First-principles data

DD-PBE0 on HSE06 geometries gives Na_Al in wurtzite AlN in No. 186 (charge 0, spin 1, about Cs symmetry, nucleus: Al with 4 N at 1.87 to 1.88 Å, 1.88 Å from the atom with the most spin, mean of 2 alike) (remark: the isotropic part lacks core polarization) a ²⁷Al Fermi contact coupling A_iso of -14.6 MHz and a ²⁷Al anisotropic hyperfine constant b (A∥ = a + 2b) of 0.51 MHz.
r2SCAN on HSE06 geometries gives the Ga_Al–Oᵢ complex in α-Al₂O₃ (charge +1, spin 1/2, about C1 symmetry, nucleus: Al with 6 O at 1.80 to 2.03 Å, 2.77 Å from the atom with the most spin) (remark: the isotropic part lacks core polarization) a ²⁷Al Fermi contact coupling A_iso of 1.05 MHz and a ²⁷Al anisotropic hyperfine constant b (A∥ = a + 2b) of 1.17 MHz.